Within DFT (PBE), ZnCd2Se2Te (space group #156) is found to have a calculated largest spacing between adjacent energy levels near the Fermi level of 0.484 eV and a calculated gap between the highest occupied and lowest unoccupied levels of 0.484 eV.

a beta-LiPb(110) slab (space group #221) (film thickness 14.9 Å) was studied in DFT (PBEsol), where its work function equals 3.62 eV.

Within DFT (PBE), a TaCu(10-10) slab (space group #166) (film thickness 5.6 Å) is found to have a work function of 4.47 eV.

Within DFT (PBE), an InAl2P3(11-20) slab (space group #156) (film thickness 8.0 Å) is found to have a calculated smallest valence-to-conduction band gap at the same k-point of 1.612 eV.

Within DFT (PBEsol), In4Sb3As (space group P-43m) is found to have a volume per atom of 33.0 A^3/atom.

Neutral Al on the Ga site (site 2 of 2) in InGaAlAs3 (space group #1) (pure-element reservoirs, 24-atom supercell) was studied in DFT (PBE), where its formation energy E_f equals -0.29 eV.

a B2 ruthenium monoaluminide(110) slab (film thickness 10.5 Å) was studied in DFT (PBEsol), where its surface energy γ equals 2.56 J/m^2.

Within DFT (LDA), the (010) surface of PtNiGeSi (space group P21/m) (5.3 Å film) (remark: doubtful: the cell's symmetry or starting geometry may have kept it from a lower structure) is found to have a work function of 4.87 eV.